First-principles data

1. NH2-terminated α-cristobalite SiO2(101) (4.9 NH2/nm²), C atom (in C9H24HfN3; bonded to 2 H, N and C; one of 3 alike) of the adsorbed product of the step N-H* + Hf(NEtMe)4 → N-Hf(NEtMe)3* + HNEtMe, surface coverage 0.61 nm⁻²: PBEsol ΔSCF on r2SCAN+rVV10 geometries (remark: not checked against measurements; one of several forms of this termination; the surface is metastable, as it has a lower form; the product may have lower forms) carbon 1s core-electron binding energy shift (ΔCEBE) from C bonded to 2 H, N and C in gaseous tetrakis(ethylmethylamino)hafnium -0.99 eV
2. clean Mo(110), C atom (in C2H5N; bonded to 3 H and N) of the adsorbed product of the step NMe2* → MeN=CH2* + H* (earlier: NMe2 is adsorbed alone), surface coverage 0.89 nm⁻²: r2SCAN ΔSCF on r2SCAN+rVV10 geometries (remark: not checked against measurements; the product may have lower forms) core-level C 1s binding-energy shift (relative to C bonded to 3 H and N in gaseous HNMe2, after adding the adsorbate-free surface's work function) -1.34 eV, initial-state part of the C 1s shift (relative to C bonded to 3 H and N in gaseous HNMe2, after adding the adsorbate-free surface's work function) 1.25 eV, final-state (screening) part of the C 1s shift (relative to C bonded to 3 H and N in gaseous HNMe2, after adding the adsorbate-free surface's work function) -2.59 eV
3. hydroxylated (-111) surface of monoclinic HfO2 with 2.3 terminal and 2.3 bridging OH groups per nm², C atom (in C3H9HfNO; bonded to 2 H, N and C) of the adsorbed product of the step (O)2Hf(NEtMe)2* + H2O → (O)2Hf(NEtMe)(OH)* + HNEtMe (earlier: Hf(NEtMe)4 binds at O-H and loses NEtMe as HNEtMe, then the grafted group loses NEtMe as HNEtMe to another O-H), surface coverage 0.76 nm⁻²: PBEsol ΔSCF on r2SCAN+rVV10 geometries (remark: not checked against measurements; the product may have lower forms) carbon 1s core-electron binding energy shift (ΔCEBE) from C bonded to 2 H, N and C in gaseous tetrakis(ethylmethylamino)hafnium -0.07 eV
4. (100)-oriented Si0.5Ge0.5 in the 2×1 dimer reconstruction with one chemisorbed H at every dimer atom, C atom (in CH3; bonded to 3 H, and to Si of the surface) of reacted GaMe3 (split into C2H6Ga (on Ge) and CH3 (on Si)), surface coverage 0.82 nm⁻²: PBEsol ΔSCF on r2SCAN+rVV10 geometries (remark: not checked against measurements; one random arrangement of the alloy; other products may be lower) ΔBE(C 1s) vs. C bonded to 3 H and Ga in GaMe3(g) -0.64 eV
5. hydroxylated (-111) face of monoclinic-phase ZrO2 bearing 4.5 bridging OH groups per square nanometer, C atom (in C5HF6O2; bonded to H and 2 C) of reacted hexafluoroacetylacetone (enol) (split into C5HF6O2 (on Zr) and H (on O)), surface coverage 0.75 nm⁻²: PBEsol ΔSCF on r2SCAN+rVV10 geometries (remark: not checked against measurements; other products may be lower) C 1s core-level shift relative to C bonded to H and 2 C in gas-phase Hhfac -1.71 eV
6. amorphous Al2O3 with 7.2 OH per nm², C atom (in C3H9Si; bonded to 3 H and Si; one of 3 alike) of reacted SiMe3Cl (split into C3H9Si (on O) and Cl (with no bond to the surface)), coverage 0.90 per nm²: r2SCAN ΔSCF on r2SCAN+rVV10 geometries (remark: not checked against measurements; one small patch, and a learned potential made the glass; the surface is metastable, as it has a lower form; other products may be lower) shift of the carbon 1s binding energy from that of carbon bonded to 3 H and one Si in trimethylsilyl chloride vapour -0.99 eV, initial-state part of the C 1s shift (relative to C bonded to 3 H and Si in gaseous SiMe3Cl) -0.35 eV, final-state (screening) part of the C 1s shift (relative to C bonded to 3 H and Si in gaseous SiMe3Cl) -0.64 eV
7. Si(100)-(2×1), with one OH and one H on each dimer, and every OH on the same side of the row, C atom (in a molecule with no bond to the surface; bonded to H and 2 O) of intact adsorbed HCOOH, coverage 0.85 per nm²: HSE06 ΔSCF on r2SCAN+rVV10 geometries (remark: not checked against measurements; at best metastable, as a reacted form is lower; less sure, as electrons probably drifted into a level that the hole pulls down; a charge-transfer final state, so the main line may lie higher) C 1s CLS (ref. C bonded to H and 2 O in HCOOH gas) -2.67 eV
8. ordered Hf0.5Zr0.5O2 (Pc, no. 7), C-N pair (C_O–N_O), polar orthorhombic phase, Hf and Zr in alternate (001) planes, charge +3, on the O site with 2 Hf at 2.04 to 2.13 Å and 1 Zr at 2.17 Å and the O site with 2 Hf at 2.13 to 2.25 Å and 2 Zr at 2.13 to 2.26 Å, atom: C with 1 N at 1.31 Å, 1 O at 1.38 Å, 2 Hf at 2.32 to 2.57 Å and 1 Zr at 2.50 Å, part of the defect: r2SCAN ΔSCF (remark: such values missed their lab check) C 1s core-level shift with respect to C_O in the -2 charge state 7.60 eV, C 1s initial-state CLS vs. C_O (q = -2) 6.82 eV, C 1s XPS shift due to final-state effects (referenced to carbon substituting for oxygen in the -2 charge state) 0.78 eV
9. model 4 of the polar SiO2/4H-SiC interfaces, C atom (bonded to 1 C at 1.57 Å and 3 Si at 1.94 to 1.95 Å; 1.7 Å from the defect's centre; 3.2 Å into the 4H-SiC from the interface at the C face (000-1) of 4H-SiC) at a Si vacancy (charge +1; spin moment 1 μB; 3.9 Å into the 4H-SiC from the interface at the C face (000-1) of 4H-SiC) in a stack: PBEsol ΔSCF on HSE06 geometries (remark: atoms' shifts narrowly missed their lab check; one small model of the interface; the mean of any spin-split line; atoms move off their sites) defect-induced shift in the C 1s binding energy of the same atom 0.99 eV
10. non-crystalline InGaZnO4 carrying 6.9 OH per nm² of surface, C atom (in a molecule with no bond to the surface; bonded to H, 2 C and Ru; one of 8 alike) of intact adsorbed Ru(EtCp)2, surface coverage 0.86 nm⁻²: r2SCAN ΔSCF on r2SCAN+rVV10 geometries (remark: not checked against measurements; one small patch, and a learned potential made the glass; the surface is metastable, as it has a lower form) core-level C 1s binding-energy shift (relative to C bonded to H, 2 C and Ru in gaseous Ru(EtCp)2, 1.43, 1.43 and 2.18 Å from its heavy neighbours) -0.51 eV, initial-state part of the C 1s shift (relative to C bonded to H, 2 C and Ru in gaseous Ru(EtCp)2, 1.43, 1.43 and 2.18 Å from its heavy neighbours) 0.44 eV, final-state (screening) part of the C 1s shift (relative to C bonded to H, 2 C and Ru in gaseous Ru(EtCp)2, 1.43, 1.43 and 2.18 Å from its heavy neighbours) -0.95 eV
11. clean RuAl(110) surface, C atom (bonded to 3 H and O) of intact adsorbed MeOH, surface coverage 1.00 nm⁻²: PBEsol ΔSCF on r2SCAN+rVV10 geometries (remark: not checked against measurements) core-level C 1s binding-energy shift (relative to C bonded to 3 H and O in gaseous MeOH, after adding the adsorbate-free surface's work function) -1.24 eV
12. clean Ru(0001), C atom (in C2H6Ga; bonded to 3 H and Ga; one of 2 alike) of the adsorbed product of the step GaMe3 → GaMe2* + Me*, surface coverage 0.99 nm⁻²: PBEsol ΔSCF on r2SCAN+rVV10 geometries (remark: not checked against measurements; the product may have lower forms) EB(C 1s) + Φ(adsorbate-free surface) − EB(C 1s, C bonded to 3 H and Ga in gas-phase GaMe3) -1.39 eV
13. amorphous Si3N4 with 4.3 NH2 and 4.3 NH per nm², C atom (in CO2; bonded to 2 O, and to N of the surface) of reacted CO2 (turned into CH2NO2 (with NH2 from the slab, on Si)), coverage 0.86 per nm²: PBEsol ΔSCF on r2SCAN+rVV10 geometries (remark: not checked against measurements; one small patch, and a learned potential made the glass; the surface is metastable, as it has a lower form; other products may be lower; less sure, as electrons probably drifted into a level that the hole pulls down) C 1s core-level shift with respect to C bound to 2 O atoms in gaseous CO2 -3.45 eV
14. diamond-cubic Ge, C-F pair (C_Ge–F_i), at the measured lattice, charge +1, atom: C with 4 Ge at 2.03 to 2.11 Å, part of the defect: HSE06 ΔSCF on r2SCAN geometries (remark: such values missed their lab check; one k-point can split like atoms by about 0.3 eV) C 1s core-level shift with respect to C_Ge in the 0 charge state 0.15 eV
15. clean GaN(10-10) surface, C atom (in C2H5O; bonded to 2 H, O and C) of reacted EtOH (split into C2H5O (on Ga) and H (on N)), surface coverage 1.01 nm⁻²: HSE06 ΔSCF on r2SCAN+rVV10 geometries (remark: not checked against measurements; other products may be lower) core-level C 1s binding-energy shift (relative to C bonded to 2 H, O and C in gaseous EtOH) -1.85 eV
16. CoSi2(111) (bare, Si-Co-Si termination), C atom (bonded to H and 2 C; one of 2 alike) of intact adsorbed pyrrole, surface coverage 0.91 nm⁻²: r2SCAN ΔSCF on r2SCAN+rVV10 geometries (remark: not checked against measurements) core-level C 1s binding-energy shift (relative to C bonded to H and 2 C in gaseous pyrrole, after adding the adsorbate-free surface's work function) -0.14 eV, initial-state part of the C 1s shift (relative to C bonded to H and 2 C in gaseous pyrrole, after adding the adsorbate-free surface's work function) 2.36 eV, final-state (screening) part of the C 1s shift (relative to C bonded to H and 2 C in gaseous pyrrole, after adding the adsorbate-free surface's work function) -2.50 eV
17. bare Ir(111), C atom (bonded to 3 H and N; one of 10 alike) of intact adsorbed Ta(NMe2)5, coverage 0.98 per nm²: r2SCAN ΔSCF on r2SCAN+rVV10 geometries (remark: not checked against measurements; partly dissociated, with a bond stretched by over 18%; the hole is probably overscreened in this small cell; a charge-transfer final state, so the main line may lie higher) ΔEB(C 1s) relative to C bound to 3 H and N in PDMAT vapor, vacuum-referenced by adding the adsorbate-free surface's work function 0.59 eV, final-state (screening) part of the C 1s shift (relative to C bonded to 3 H and N in gaseous Ta(NMe2)5, after adding the adsorbate-free surface's work function) -1.47 eV
18. bare bixbyite In2O3(111), C atom (in C5H7O2; bonded to O and 2 C; one of 2 alike) of reacted acetylacetone (enol) (split into C5H7O2 (on In) and H (on O)), coverage 0.56 per nm²: PBEsol ΔSCF on r2SCAN+rVV10 geometries (remark: not checked against measurements; other products may be lower; less sure, as electrons probably drifted into a level that the hole pulls down) C 1s binding energy shift vs. gas-phase acetylacetone (reference C bonded to O and 2 C, bond lengths to non-H atoms 1.31, 1.38 and 1.49 Å) -0.74 eV
19. Al2O3/4H-SiC(0001), C atom (bonded to 4 Si at 1.89 to 1.91 Å; 5.9 Å into the 4H-SiC from the interface at the C face (000-1) of 4H-SiC) in a stack: r2SCAN ΔSCF on HSE06 geometries (remark: atoms' shifts narrowly missed their lab check; one small model of the interface) ΔEB(C 1s) referenced to the average line position inside the 4H-SiC layer 0.03 eV
20. clean TiN(100) surface, C atom (bonded to 3 H and C; one of 2 alike) of intact adsorbed AlMe2(OiPr), surface coverage 0.86 nm⁻²: r2SCAN ΔSCF on r2SCAN+rVV10 geometries (remark: not checked against measurements; the hole is probably overscreened in this small cell) core-level C 1s binding-energy shift (relative to C bonded to 3 H and C in gaseous AlMe2(OiPr), after adding the adsorbate-free surface's work function) -1.53 eV, final-state (screening) part of the C 1s shift (relative to C bonded to 3 H and C in gaseous AlMe2(OiPr), after adding the adsorbate-free surface's work function) -1.88 eV
21. bare NiAl(110), C atom (bonded to 3 H and Si; one of 3 alike) of intact adsorbed SiMe3(OMe), coverage 1.08 per nm²: r2SCAN ΔSCF on r2SCAN+rVV10 geometries (remark: not checked against measurements; the hole is probably overscreened in this small cell) core-level C 1s binding-energy shift (relative to C bonded to 3 H and Si in gaseous SiMe3(OMe), after adding the adsorbate-free surface's work function) -0.29 eV, final-state (screening) part of the C 1s shift (relative to C bonded to 3 H and Si in gaseous SiMe3(OMe), after adding the adsorbate-free surface's work function) -1.58 eV
22. bare GaAs(110), C atom (bonded to 3 H and C) of intact adsorbed EtSH, coverage 0.74 per nm²: r2SCAN ΔSCF on r2SCAN+rVV10 geometries (remark: not checked against measurements) shift in carbon 1s binding energy from that of C bonded to 3 H and C in ethyl mercaptan vapor -0.54 eV, initial-state part of the C 1s shift (relative to C bonded to 3 H and C in gaseous EtSH) 0.93 eV, final-state (screening) part of the C 1s shift (relative to C bonded to 3 H and C in gaseous EtSH) -1.47 eV
23. bare (001) surface of C54-TiSi2, C atom (in C4F3; bonded to F and C, and to Si of the surface) of reacted hexafluorobutadiene (split into C4F3 (on Si and Ti) and 3 × F (on Ti)), surface coverage 0.64 nm⁻²: r2SCAN ΔSCF on r2SCAN+rVV10 geometries (remark: not checked against measurements; the thin slab distorts; the surface is metastable, as it has a lower form; other products may be lower) C 1s core-level shift (CLS) referenced to C with 2 F and one C as neighbors in the free C4F6 molecule, with the surface's pre-adsorption work function added -7.23 eV, C 1s BE shift due to initial-state effects (reference: C attached to 2 F and one other C in an isolated C4F6 molecule, after addition of the work function of the surface without adsorbate) -3.64 eV, final-state term of the C 1s CLS (ref. C bound to 2 F and C in C4F6 gas, adsorbate-free surface WF added) -3.59 eV
24. clean W(110), C atom (bonded to 3 H and Si; one of 5 alike) of intact adsorbed SiMe3(NHSiMe3), surface coverage 0.88 nm⁻²: PBEsol ΔSCF on r2SCAN+rVV10 geometries (remark: not checked against measurements; at best metastable, as a reacted form is lower; the hole is probably overscreened in this small cell; a charge-transfer final state, so the main line may lie higher) core-level C 1s binding-energy shift (relative to C bonded to 3 H and Si in gaseous SiMe3(NHSiMe3), after adding the adsorbate-free surface's work function) 0.26 eV